DFT results

Within SCAN, iron incorporated on the germanium sublattice (Fe_Ge) in alpha-quartz GeO₂ (1 in 9) is found to have a computed widest band gap in the vicinity of the Fermi level of 1.115 eV and a computed E_gap (HOMO-LUMO) of 1.115 eV. Experimentally, undoped GeO2 (hexagonal, quartz type, P3121) has a band gap of 6.6 eV. Neutral interstitial potassium (Kᵢ) in hexagonal KSe (P6̄2m) (36-atom cell) was studied in r²SCAN+D3(BJ)-ATM (remark: doubtful: the moment doesn't fit the electron count, so bands are partly filled on this k-mesh), where its total magnetization of the cell equals 0.765 μ_B and its largest single-site spin moment (m_max) equals 0.043 μ_B.